DFT results

SCAN run on Zr4MgSn in I422 finished: DOS within ~0.2 eV of E_F = 0.965 states/eV per atom
vdW-DF-C09 run on La2AgAuIn2Ga4 in #5, +1.6% biaxial (001) strain at constant perpendicular cell length finished: DOS within ~0.2 eV of E_F = 0.319 states/eV per atom
AM05 run on BaPdSb in P-6m2, on the lattice of BaPdAs finished: DOS within ~0.2 eV of E_F = 0.594 states/eV per atom, Fermi velocity averaged over the Fermi surface = 4.787 10⁵ m/s
HISS run on V3B4 in #71, +2% uniaxial deformation along [100], cell otherwise fixed finished: DOS within ~0.2 eV of E_F = 0.268 states/eV per atom, elastic strain energy = 7.338 meV atom⁻¹, longitudinal stress in uniaxial tension (+) or compression (−) = 14.18 GPa
WC run on Sr2InSi in #38 finished: DOS within ~0.2 eV of E_F = 0.379 states/eV per atom, Fermi velocity averaged over the Fermi surface = 3.596 10⁵ m/s
SG4 run on Zr4Cd in #139 finished: DOS within ~0.2 eV of E_F = 0.915 states/eV per atom
optB88-vdW run on ZrNb2Te6 in #162 finished: DOS within ~0.2 eV of E_F = 0.675 states/eV per atom
hybrid DFT (HSE06) run on HfSc3In4 in #139 finished: DOS within ~0.2 eV of E_F = 0.627 states/eV per atom
DFT-PBEsol run on NbMo3 in #225 finished: DOS within ~0.2 eV of E_F = 0.528 states/eV per atom, Fermi velocity averaged over the Fermi surface = 6.822 10⁵ m/s, Voigt–Reuss–Hill shear modulus = 111.2 GPa, E_Hill = 291.4 GPa, elastic stiffness constant C11 = 461.0 GPa, elastic stiffness constant C12 = 153.0 GPa
DFT (r2SCAN) run on SnSiC in #164 finished: DOS within ~0.2 eV of E_F = 0.080 states/eV per atom
vdW-DF-cx run on CaAlF6 in #225 finished: DOS within ~0.2 eV of E_F = 1.418 states/eV per atom, Voigt–Reuss–Hill shear modulus = 19.78 GPa, E_Hill = 53.02 GPa, elastic stiffness constant C11 = 138.2 GPa, elastic stiffness constant C12 = 13.87 GPa, elastic stiffness constant C44 = 6.82 GPa
DFT-PBEsol run on ScIr2RhB2 in #65 finished: DOS within ~0.2 eV of E_F = 0.416 states/eV per atom, Voigt–Reuss–Hill shear modulus = 117.3 GPa, E_Hill = 306.3 GPa, polycrystalline Poisson's ratio ν (Hill average) = 0.305, aggregate compressional wave velocity V_P = 5.868 km/s, transverse wave speed c_T in a polycrystalline solid = 3.106 km/s
rSCAN run on Al4NPBi2 in #6 finished: DOS within ~0.2 eV of E_F = 0.194 states/eV per atom
MS-PBEl run on Hf2RuRh in #123 finished: DOS within ~0.2 eV of E_F = 0.650 states/eV per atom, Fermi velocity averaged over the Fermi surface = 4.326 10⁵ m/s
DFT (r2SCAN) run on Ag4Cd2InGa in Cmmm finished: DOS within ~0.2 eV of E_F = 0.252 states/eV per atom
DFT (LDA) run on La4NiIn3 in Pmm2 finished: DOS within ~0.2 eV of E_F = 1.052 states/eV per atom
hybrid DFT (HSE06) run on SrAg2Cu in #160 finished: DOS within ~0.2 eV of E_F = 0.320 states/eV per atom, Fermi velocity averaged over the Fermi surface = 8.872 10⁵ m/s
DFT-PBEsol run on MoAg in #38 finished: DOS within ~0.2 eV of E_F = 0.648 states/eV per atom, Voigt–Reuss–Hill shear modulus = 65.21 GPa, E_Hill = 171.7 GPa, polycrystalline Poisson's ratio ν (Hill average) = 0.316, aggregate compressional wave velocity V_P = 4.810 km/s, transverse wave speed c_T in a polycrystalline solid = 2.493 km/s
WC run on Nb5Mo3 in #123, +2% biaxial (100) strain at constant perpendicular cell length finished: DOS within ~0.2 eV of E_F = 0.851 states/eV per atom
PBEsol+SOC run on Mn2CoGe in F-43m, -1.5% uniaxial strain along [001] (remark: doubtful) finished: DOS within ~0.2 eV of E_F = 1.068 states/eV per atom, highest spin magnetic moment among all atomic sites = 3.127 μB, maximum absolute local orbital moment = 0.055 μB
DFT-PBEsol run on ScTiP2 in #123 finished: DOS within ~0.2 eV of E_F = 0.469 states/eV per atom, Fermi velocity averaged over the Fermi surface = 5.034 10⁵ m/s, Voigt–Reuss–Hill shear modulus = 76.33 GPa, E_Hill = 189.7 GPa, elastic stiffness constant C11 = 218.1 GPa, elastic stiffness constant C12 = 111.1 GPa
DFT (LDA) run on Ni4AgSb in #12 finished: DOS within ~0.2 eV of E_F = 0.837 states/eV per atom
DFT (LDA) run on La3AlS in #221, lattice fixed to that of La3ScS finished: DOS within ~0.2 eV of E_F = 0.651 states/eV per atom
hybrid DFT (HSE06) run on In3B2P2Sb3 in R3m finished: DOS within ~0.2 eV of E_F = 0.107 states/eV per atom